Calculated properties

Cu (Fm3̄m), adsorbed atomic O on the (111) surface, stepped (557) surface, no reconstruction, close-packed A steps separated by 12.4 Å terraces, O adsorbed every 7.6 Å along the step in a threefold hcp site formed by 2 edge and 1 terrace Cu atoms / PBEsol (remark: converged only to about 0.04 eV) / work-function shift Δφ with respect to the clean surface 0.39 eV